Calculated properties

AmCaBaSbO₆ in C2/c, monoclinic
functional: r²SCAN
Sb 5s electron count per atom (filled states): 0.7
centroid of the occupied Sb 5s PDOS (E_VBM = 0): -9.42 eV
Sb 5p electron count per atom (filled states): 1.1
centroid of the occupied Sb 5p PDOS (E_VBM = 0): -6.22 eV
O 2p electron count per atom (filled states): 5.0
centroid of the occupied O 2p PDOS (E_VBM = 0): -3.94 eV

PdCu₃K₂F₁₂ in C2, monoclinic
functional: r²SCAN+U
K 3p electron count per atom (filled states): 6.0
centroid of the occupied K 3p PDOS (E_VBM = 0): -11.24 eV
Cu 3d electron count per atom (filled states): 9.1
centroid of the occupied Cu 3d PDOS (E_VBM = 0): -2.56 eV
Pd 4d electron count per atom (filled states): 7.6
centroid of the occupied Pd 4d PDOS (E_VBM = 0): -3.50 eV

InPt₂La₄ in Pbam, orthorhombic
functional: r²SCAN
La 5d electron count per atom (filled states): 2.1
occupied La 5d band centre relative to E_F: -1.93 eV
La 4f electron count per atom (filled states): 0.2
occupied La 4f band centre relative to E_F: -1.81 eV
Pt 5d electron count per atom (filled states): 8.9
occupied Pt 5d band centre relative to E_F: -3.39 eV

PaPbTl₂Br₈ in P2/m, monoclinic
functional: r²SCAN+rVV10
Pa 6d electron count per atom (filled states): 2.2
Pa 5f electron count per atom (filled states): 1.8
centroid of the occupied Pa 5f PDOS (E_VBM = 0): -1.24 eV
Br 4p electron count per atom (filled states): 5.3
centroid of the occupied Br 4p PDOS (E_VBM = 0): -3.20 eV